Computed values

Formula; Case; Theory; Remark; Result
regular Si-O bond near the interface of nitrided SiO2 on 4H-SiC(11-20); 0.7 Å into the amorphous SiO2 from interface 1, total charge 0, reaction: Si-O + H2 → Si-H + H-O; RPBE + transition-state theory with a kT/h prefactor; "one path at one site in one model; not checked against measurements"; "log10(k_forward [s⁻¹]), ZPE included, at 125 °C -16.4; log10(k_forward [s⁻¹]), ZPE included, at 400 °C -4.2; log10(k_reverse [s⁻¹]) at 125 °C, incl. ZPE 8.6; log10(k_reverse [s⁻¹]) at 400 °C, incl. ZPE 10.6"
regular gallium-oxygen bond near the interface of amorphous Al2O3 on amorphous InGa3Zn2O8; 1.3 Å into the amorphous Al2O3 from interface 1, total charge 0, reaction: among the atoms of Ga-O + H2, a step that breaks H-H and forms O-H and Al-H; HISS + transition-state theory with a kT/h prefactor; "one path at one site in one model; a more direct path may be much lower; a higher saddle may be missing; not checked against measurements"; "log10(k_forward [s⁻¹]), ZPE included, at 125 °C -5.7; log10(k_forward [s⁻¹]), ZPE included, at 400 °C 2.1; log10(k_reverse [s⁻¹]) at 125 °C, incl. ZPE 7.1; log10(k_reverse [s⁻¹]) at 400 °C, incl. ZPE 9.7"
dangling bond on a silicon atom with two Si and one O nearest neighbors, in the vicinity of the SiO2/Si(001) interface; 1.2 Å into the Si from interface 1, total charge 0, reaction: Si• + NH3 → Si-NH2 + H; HSE06 + transition-state theory with a kT/h prefactor; "one path at one site in one model; the released atom ends up bonded, not free; an end point may not be fully relaxed; more than one step, with one saddle converged; not checked against measurements"; "log10(k_forward [s⁻¹]), ZPE included, at 125 °C 8.0; log10(k_forward [s⁻¹]), ZPE included, at 400 °C 10.2"
•Ga≡N3 defect near the interface of Si3N4 on polar-face GaN; 0.6 Å into the GaN from interface 1, the Ga face, (0001), of GaN against Si3N4, total charge 0, reaction: Ga-H + H′2 → Ga-H′ + HH′; RPBE + transition-state theory with a kT/h prefactor; "one path at one site in one model; the H2 is bound to the site; not checked against measurements"; "log10(k_forward [s⁻¹]), ZPE included, at 125 °C 2.5; log10(k_forward [s⁻¹]), ZPE included, at 400 °C 7.0"
three-coordinated Si defect (2 × Si, 1 × O neighbors) near the interface of Si(001) with a SiO2/HfO2 stack, SiO2 next to the Si; 0.5 Å into the Si from interface 4, the lower (001) face of Si against SiO2, total charge 0, reaction: Si-H + H′2 → Si-H′ + HH′; r²SCAN+rVV10 + transition-state theory with a kT/h prefactor; "one path at one site in one model; the reactants have a lower arrangement; the same calculation in HSE06 missed its lab check"; "log10(k_forward [s⁻¹]), ZPE included, at 125 °C -6.7; log10(k_forward [s⁻¹]), ZPE included, at 400 °C 1.6"
non-defective Al–O bond near the a-Al2O3/In2O3(001) (bixbyite) interface; 2.0 Å into the amorphous Al2O3 from interface 2, total charge 0, reaction: Al-O + H2 → Al-H + H-O; r²SCAN+rVV10 + transition-state theory with a kT/h prefactor; "one path at one site in one model; may include a change elsewhere in the stack; an end point may not be fully relaxed; the path dips below its start; not checked against measurements"; "log10(k_forward [s⁻¹]), ZPE included, at 125 °C 10.1; log10(k_forward [s⁻¹]), ZPE included, at 400 °C 11.5"
regular Hf-O bond near the interface of orthorhombic Hf0.5Zr0.5O2(100) on amorphous SiO2; 0.2 Å into the orthorhombic Hf0.5Zr0.5O2 from interface 1, total charge 0, reaction: among the atoms of Hf-O + H2O, a step that breaks Hf-O, O-Si and O-H and forms O-H; HSE06 + transition-state theory with a kT/h prefactor; "one path at one site in one model; a more direct path may be much lower; not checked against measurements"; "log10(k_forward [s⁻¹]), ZPE included, at 125 °C 2.3; log10(k_forward [s⁻¹]), ZPE included, at 400 °C 6.9; log10(k_reverse [s⁻¹]) at 125 °C, incl. ZPE 5.6; log10(k_reverse [s⁻¹]) at 400 °C, incl. ZPE 8.8"
threefold-coordinated Al with a dangling bond (bonded to three N) near Si3N4/Al0.25Ga0.75N interfaces on polar Al0.25Ga0.75N faces; 0.7 Å into the Al0.25Ga0.75N from interface 1, the metal face, (0001), of Al0.25Ga0.75N against Si3N4, total charge 0, reaction: Al-H + H′2 → Al-H′ + HH′; RPBE + transition-state theory with a kT/h prefactor; "one path at one site in one model; more than one step, with one saddle converged; not checked against measurements"; "log10(k_forward [s⁻¹]), ZPE included, at 125 °C 1.5; log10(k_forward [s⁻¹]), ZPE included, at 400 °C 6.4; log10(k_reverse [s⁻¹]) at 125 °C, incl. ZPE 1.5; log10(k_reverse [s⁻¹]) at 400 °C, incl. ZPE 6.4"